Calculated properties

Q: What does PET-OMAD-S (machine-learned potential) give for Sr4GeSeCl2 (P2/m)?
A: The bulk modulus is 26 GPa.

Task: estimate the PET-OMAD-S (machine-learned potential) result for AgRu2Al3In (Amm2).
Answer: bulk modulus 143 GPa

Q: What does PET-MAD-S 1.6+D3(BJ) (machine-learned potential) give for Cs1 F6 Lu1 Zn1 (P312, trigonal) (same cell size and shape as CsScZnF6)?
A: The bulk modulus is 44 GPa.

Q: What does PET-OMat-S (machine-learned potential) give for CrIr5 (P-62m)?
A: The bulk modulus is 329 GPa.